## MgCu5 in #12, (1 0 0) face, 11.6 Å film
r2SCAN+rVV10 results
computed E_g: 0.00 eV

## Y3NiIn5 in P-62m, (10-10) surface, 12.8 Å film
PBEsol results
computed E_g: 0.00 eV

## B4NP2As in #8, (0 1 0) face, 4.6 Å film
HSE06 results
computed E_g: 0.73 eV

## MgSc5Zn4 in #123, (1 1 0) face, 9.3 Å film
HSE06 results
computed E_g: 0.00 eV

## La2PdNiCu in #11, (0 1 0) face, 4.1 Å film
HSEsol results
computed E_g: 0.00 eV

## Co2Pt2NiAl in #99, (1 1 0) face, 3.8 Å film
HSE03 results
computed E_g: 0.00 eV

## ScWN3 in #11
HSE06 results
computed E_g: 2.63 eV

## Fe13Sn2Ge in #123
r2SCAN results
computed E_g: 0.00 eV

## BaMnP2Se8 in #147, (11-20) face, 9.1 Å film
HSE12s results
remark: doubtful
computed E_g: 0.20 eV

## Fe4SiGe3 in #229
SCAN results
computed E_g: 0.00 eV

## VRuTe3 in #148
PBEsol+SOC results
computed E_g: 0.00 eV

## U2Fe2Sn in P4/mbm, (100) surface, 3.6 Å film
LDA results
computed E_g: 0.00 eV